{"formula": "ZrHf2N", "sg": "Immm", "case": "constrained to the Hf2TiN lattice", "xc": "HSE", "near-Fermi-level density of states (DOS, window half-width ≈ 0.2 eV) [states/eV per atom]": 0.361, "⟨v_F⟩ [10⁵ m/s]": 5.190}
{"formula": "TiHfSb", "sg": "I4mm", "xc": "r²SCAN", "formation energy per atom [eV/atom]": -0.45}
{"formula": "ilmenite NiTiO3", "sg": "R-3", "xc": "r²SCAN", "remark": "not the ground state", "largest on-site spin moment [μB]": 1.656, "lab value": "ordered moment = 2.3 μB (for Ni, neutron diffraction)"}
{"formula": "Ga3SrSi", "sg": "I4mm", "xc": "HSE", "c11 [GPa]": 60.66, "c12 [GPa]": 75.76, "c13 [GPa]": 36.03, "c33 [GPa]": 115.2, "c44 [GPa]": 48.22}
{"formula": "Zn3Ir2", "sg": "P-3m1", "xc": "vdW-DF-C09", "remark": "doubtful", "near-Fermi-level density of states (DOS, window half-width ≈ 0.2 eV) [states/eV per atom]": 0.528}
{"formula": "Li2NaH3I2ClBr3", "sg": "P1", "xc": "r²SCAN", "remark": "doubtful", "directional harmonic mean hole mass ⟨1/m_h*⟩⁻¹ [m₀]": 3.141}
{"formula": "Al2InNAs2", "sg": "P3m1", "xc": "vdW-DF3-opt2", "volume per atom [A^3/atom]": 20.4}
{"formula": "Al7P4Sb3", "sg": "R3m", "xc": "BEEF-vdW", "directional harmonic mean hole mass ⟨1/m_h*⟩⁻¹ [m₀]": 0.293}
{"formula": "LiNaKSb", "sg": "R3m", "xc": "TPSS", "calculated minimum direct energy gap [eV]": 0.382}
{"formula": "Ru2CuAl", "sg": "P4/mmm", "xc": "PET-OMAD-S (machine-learned potential)", "frequency of the lowest Γ-point optical mode (negative values denote imaginary frequencies) [cm^-1]": 47.48}
{"formula": "MoIrGeSi", "sg": "Cmmm", "xc": "SevenNet-l3i5 (machine-learned potential)", "formation energy per atom [eV/atom]": -0.29}
{"formula": "Heusler AlRu2Ta", "sg": "Fm-3m", "xc": "GGA-PBEsol", "volume per atom [A^3/atom]": 14.4}
{"formula": "Zr2N2O", "sg": "C2/m", "xc": "SevenNet-l3i5 (machine-learned potential)", "remark": "without LO-TO splitting", "highest phonon wavenumber at q = 0 (without LO–TO splitting) [cm^-1]": 652}
{"formula": "SiSbH", "sg": "P3m1", "xc": "rev-vdW-DF2", "electron effective mass m* [m₀]": 0.26}
{"formula": "RhIr3", "sg": "Pm-3m", "xc": "r²SCAN", "frequency of the lowest Γ-point optical mode (negative values denote imaginary frequencies) [cm^-1]": 137.2}
{"formula": "AlGa3PAs3", "sg": "R3m", "xc": "HSE", "volume per atom [A^3/atom]": 22.3}
{"formula": "C54 Al2Ru", "case": "under biaxial strain of -3% in the (001) plane", "xc": "PET-MAD-S 1.6 (machine-learned potential)", "strain energy per atom [meV per atom]": 28.54, "mean in-plane stress σ_∥ (positive = tensile) [GPa]": -11.99}
{"formula": "stannite Cu2CdSnS4", "sg": "I-42m", "xc": "B1WC", "volume per atom [A^3/atom]": 20.7}
{"formula": "Sn3ZnSr", "sg": "I4mm", "xc": "GGA-PBEsol", "near-Fermi-level density of states (DOS, window half-width ≈ 0.2 eV) [states/eV per atom]": 0.379, "direction-averaged ω_p [eV]": 6.092, "intraband plasma frequency ω_p (E ∥ ab) [eV]": 7.234, "Drude plasma energy ħω_p along the c axis [eV]": 2.587, "bulk resistivity × MFP, directional mean [10⁻¹⁶ Ω m²]": 14.29, "ρ_0λ within the basal plane [10⁻¹⁶ Ω m²]": 10.39}
{"formula": "Sn2CGe", "sg": "P63mc", "xc": "GGA-PBEsol", "elastic Debye temperature θ_D [K]": 275.2}
{"formula": "CdPd2Pt2", "sg": "Immm", "xc": "PET-OMat-S (machine-learned potential)", "frequency of the lowest Γ-point optical mode (negative values denote imaginary frequencies) [cm^-1]": 61.95}
{"formula": "3R-tungsten disulfide", "sg": "R3m", "case": "sheared by +6.75% between the [11-20] and [0001] axes", "xc": "HSE06+D3", "frequency of the lowest Γ-point optical mode (negative values denote imaginary frequencies) [cm^-1]": 308.3}
{"formula": "InCuSrSe3", "sg": "P21/m", "xc": "GGA-PBEsol", "elastic Debye temperature θ_D [K]": 240.2}
{"formula": "Te3SeO8", "sg": "C2", "case": "external pressure of 8 GPa", "xc": "GGA-PBEsol", "remark": "without LO-TO splitting", "highest phonon wavenumber at q = 0 (without LO–TO splitting) [cm^-1]": 769}
{"formula": "ZnPd2MgBa", "sg": "I-4m2", "xc": "r²SCAN", "volume per atom [A^3/atom]": 22.0}
{"formula": "Mg4KSb3", "sg": "R-3m", "xc": "r²SCAN+D4", "formation energy per atom [eV/atom]": -0.59}
{"formula": "GaIn4As4P", "sg": "Imm2", "xc": "HSE", "electron effective mass m* [m₀]": 0.04}
{"formula": "NbZrSi2As2", "sg": "P4mm", "xc": "HSE", "volume per atom [A^3/atom]": 16.8}
{"formula": "SnC", "sg": "P42/mnm", "case": "-0.5% uniaxial strain along [001]", "xc": "GGA-PBEsol", "strain energy per atom [meV per atom]": 0.318, "σ_uniaxial (tensile > 0) [GPa]": -1.222}
{"formula": "V3Au2", "sg": "I4/mmm", "xc": "HSE12", "calculated energy gap [eV]": 0.00}
{"formula": "Cu2Eu2SiGe", "sg": "P-6m2", "xc": "GGA-PBEsol", "formation energy per atom [eV/atom]": -0.52}
{"formula": "CuAg2W", "sg": "Pmmm", "xc": "PET-MAD-S 1.6 (machine-learned potential)", "remark": "without LO-TO splitting", "highest phonon wavenumber at q = 0 (without LO–TO splitting) [cm^-1]": 198}